First-principles data

quartz (SiO2) (P3_221, #154), B_{Si}-C_{Si} pair, charge 0, spin 1/2, about C1 symmetry, nucleus: Si with 4 O at 1.61 to 1.62 Å, 4.08 Å from the atom with the most spin
functional: r2SCAN on HSE06 geometries
Voronoi spin population of the atom: 0.002 electrons

Si, Ta_{i}, charge 0, spin 1/2, about C3v symmetry, nucleus: Si with 4 Si at 2.35 to 2.48 Å and 1 Ta at 2.73 Å, 2.73 Å from the atom with the most spin, mean of 3 alike
functional: HSE06
remark: sensitive to the k-mesh
Voronoi spin population of the atom: 0.074 electrons
spin-up minus spin-down s occupation in the atom's PAW sphere: 0.001 electrons
p contribution to the site's PAW-sphere spin magnetisation: 0.027 electrons

zinc blende Si0.5Ge0.5, C_{i}, an ordered alloy, charge -1, spin 1/2, about Cs symmetry, nucleus: Si with 1 C at 1.78 Å and 3 Ge at 2.37 to 2.49 Å, 3.07 Å from the atom with the most spin
functional: PBEsol on HSE06 geometries
Voronoi spin population of the atom: 0.017 electrons

m-HfO2, N_{O}-V_{O} pair, charge 0, spin 1/2, on the O site with 4 Hf at a mean 2.20 Å and the O site with 3 Hf at a mean 2.08 Å, about C1 symmetry, nucleus: Hf with 6 O at 2.03 to 2.23 Å, with the most spin
functional: DD-PBE0 on HSE06 geometries
Voronoi spin population of the atom: 0.286 electrons

beta-Si3N4, Fe_{Si}, charge -1, spin 5/2, about Cs symmetry, nucleus: Si with 4 N at 1.68 to 1.75 Å, 3.01 Å from the atom with the most spin, mean of 3 alike
functional: r2SCAN on HSE06 geometries
Voronoi spin population of the atom: 0.016 electrons

4H-SiC (P6_3mc, #186), V_{Si}-O_{i} pair, 4H polytype, charge +1, spin 1/2, on the hexagonal site of Si, about Cs symmetry, nucleus: Si with 4 C at 1.88 to 1.89 Å, 4.59 Å from the atom with the most spin
functional: DD-PBE0 on HSE06 geometries
remark: a lower, rearranged state exists
Voronoi spin population of the atom: 0.007 electrons

HfSiO4 (I41/amd), Si on Hf's site, charge +2, spin 1, about C1 symmetry, nucleus: Si with 5 O at 1.70 to 1.91 Å and 1 Si at 2.52 Å, part of the defect, 2.68 Å from the atom with the most spin
functional: PBEsol on HSE06 geometries
remark: a lower, rearranged state exists
Voronoi spin population of the atom: -0.004 electrons

monoclinic ZrO2, Zr_{i}, charge +1, spin 1/2, about C1 symmetry, nucleus: Zr with 7 O at 2.06 to 2.33 Å and 1 Zr at 2.57 Å, 2.57 Å from the atom with the most spin
functional: HSE06
Voronoi spin population of the atom: 0.055 electrons
spin-up minus spin-down s occupation in the atom's PAW sphere: 0.004 electrons
d-orbital spin population in the atom's PAW sphere: 0.042 electrons

GaP, V_{Ga}-V_{P} pair, charge -1, spin 1/2, about Cs symmetry, nucleus: Ga with 3 P at 2.33 to 2.34 Å, with the most spin, mean of 2 alike
functional: PBEsol on HSE06 geometries
remark: this charge is never the stable one
Voronoi spin population of the atom: 0.221 electrons

GaN, Fe_{Ga}-V_{N} pair, charge +3, spin 5/2, about C3v symmetry, nucleus: Fe with 4 N at 1.90 to 2.33 Å and 3 Ga at 2.71 Å, part of the defect and with the most spin
functional: PBEsol on HSE06 geometries
Voronoi spin population of the atom: 3.742 electrons

cassiterite (SnO2), Fe_{Sn}, charge 0, spin 2, about D2h symmetry, nucleus: Sn with 6 O at 2.04 to 2.08 Å, 3.7 Å from the atom with the most spin, mean of 4 alike
functional: DD-PBE0 on HSE06 geometries
Voronoi spin population of the atom: 0.002 electrons

diamond-cubic Ge (Fd-3m), vacancy of Ge, at the measured lattice, charge -3, spin 1/2, about C1 symmetry, nucleus: Ge with 3 Ge at 2.49 to 2.53 Å, with the most spin
functional: DD-PBE0 on HSE06 geometries
remark: probably depends on the cell's size; sensitive to the k-mesh
Voronoi spin population of the atom: 0.140 electrons